Computed values

LDA gives tetragonal lithium magnesium copper fluoride (Li$_{2}$MgCuF$_{6}$) in No. 123 a magnetization M of 0.07 μB/atom.
HSE06 predicts that orthorhombic magnesium manganese oxide (MgMnO$_{3}$) in No. 63 (cell parameters taken from MgVO$_{3}$) has a magnetization M of 0.60 μB/atom.